Simulation summary

C54 TiSi2 (Fddd), (100) surface, 4.8 Å film by DFT-PBE → mean NN distance 2.455 Å, film thickness t from the outermost nuclear positions 3.466 Å, shortest interatomic distance 2.430 Å
ordered NbSe1.75Te0.25 (P3m1, no. 156), Sb on the Nb site (site 4 of 4), 1 in 12 by PBE+D3(BJ) → ΔE_sub 3.35 eV
Ge2Rh2Sr (I4/mmm, no. 139), (101) surface, 11.8 Å film by DFT-PBE → DOS near EF (about ±0.2 eV) 0.614 states/eV per atom
ZrSiO4 (zirconium silicate) (Pmc21, no. 26) by DFT-PBEsol → orientationally averaged electronic relative permittivity εr,∞ 2.879, polarization-averaged long-wavelength refractive index 1.697; vs experiment: ZrSiO4 (phase not stated): electronic permittivity = 3.8 (refractive index squared); ZrSiO4 (zircon): refractive index = 1.923 (at 589 nm, 293 K, birefringent crystal)
PbCdTe2 (R-3m) by DFT-PBEsol → length of lattice vector a 4.397 Å, unit-cell parameter c 21.39 Å, density 7.997 g cm⁻³, mean NN distance 3.057 Å, shortest interatomic distance 3.010 Å
La5O9Y (P3m1, no. 156), neutral O vacancy defect (site 2 of 9), 45-atom cell, from the pure elements by SevenNet-l3i5 (machine-learned potential) → E_form 6.03 eV
C3CaCd2N6 (C2/m, no. 12), (010) surface, 16.0 Å film by DFT-r2SCAN → valence band maximum below the vacuum level 5.40 eV
KSbO3 (potassium metaantimonate) (R-3, no. 148), (10-11) surface, 4.5 Å film by DFT-PBEsol → electron affinity (EA) 3.16 eV
AgCuS (silver copper sulfide) (Cmcm, no. 63), (010) surface, 13.4 Å film by DFT-PBEsol → surface energy 0.42 J m-2
Sn2GeSiO8 (Cmm2), neutral Sn vacancy (site 1 of 2), 24-atom cell, from the pure elements by SevenNet-0+D3(BJ) (machine-learned potential) → E_form 10.95 eV
SrZn2Sb2 (P-3m1) by PW91 → DOS near EF (about ±0.4 eV) 0.051 states/eV per atom
Cd4HgTe5 (I-4) by DFT-PBEsol → length of lattice vector a 10.27 Å, unit-cell parameter c 6.492 Å, density 6.252 g cm⁻³, mean NN distance 2.810 Å, shortest interatomic distance 2.809 Å
bcc indium by DFT (LDA) → DOS near EF (about ±0.4 eV) 0.481 states/eV per atom
MgCr2O4 (magnesium chromite) (I41/amd, no. 141), neutral Mg vacancy defect, 28-atom cell by DFT-PBE → cell spin magnetic moment 0.000 μB, largest on-site spin moment 2.639 μB
Ge6HfTa2 (C222, no. 21) by DFT-r2SCAN → calculated energy band gap 0.00 eV
Mn2SiGe (P21) by DFT-PBEsol → shortest interatomic distance 2.286 Å
ordered Sn0.25Si0.75 (P3m1, no. 156), Bi on the Sn site, 1 in 9 by DFT-r2SCAN → length of lattice vector a 4.039 Å, unit-cell parameter c 6.677 Å, average nearest-neighbor distance at the 4-coordinate dopant site 2.659 Å, change in average atomic volume 0.514 %
ordered Zr0.5Ti0.5Si, (100) surface slab, about 8 Å thick (on the ordered crystal's own axes), with V for the outermost Ti by DFT-PBE → E_vac − EF 3.93 eV
alpha-quartz silica (P3221, no. 154) by DFT-PBE → length of lattice vector a 5.029 Å, unit-cell parameter c 5.518 Å, density 2.476 g cm⁻³, mean NN distance 1.625 Å, Si–neighbour distance averaged over the 4 closest atoms 1.627 Å; vs experiment: a = 4.913, c = 5.405 Å (alpha quartz, 298 K, X-ray powder diffraction), density = 2.65 g/cm³ (β-quartz (low-temperature, trigonal), 298 K)
CuPtSn2 (P-3m1, no. 164) by RPBE → calculated energy band gap 0.00 eV
Cd2As3P (C2) by DFT (LDA) → electron effective mass 0.22 m_e
Si3AsP2, sheet by DFT-PBE → mean NN distance 2.307 Å, thickness d from the bottommost to the topmost atom 4.838 Å, length of lattice vector a 3.590 Å, length of lattice vector b 20.80 Å, P–neighbour distance averaged over the 3 closest atoms 2.296 Å, As–neighbour distance averaged over the 3 closest atoms 2.394 Å
Ti4Al2CN (P-3m1), (10-10) surface, 5.3 Å film by DFT-PBE → E_vac − EF 4.22 eV
ordered In0.5Ga0.5N (Cm, no. 8), (010) surface, 8.4 Å film by RPBE → valence band maximum below the vacuum level 5.32 eV